[harmonic transition-state theory on rev-vdW-DF2] reaction Al(CH3CH(CH2)CH3)I* → AlI* + CH3CH(CH2)CH3* on Al/Cu-terminated θ-CuAl2(101) (remark: this method missed its lab check on barriers): 200 °C forward rate constant, log10(k/s⁻¹) = 3.5, 300 °C forward rate constant, log10(k/s⁻¹) = 5.1, 400 °C forward rate constant, log10(k/s⁻¹) = 6.2, 300 °C reverse rate constant per site at unit coverages, log10(k/s⁻¹) = 6.4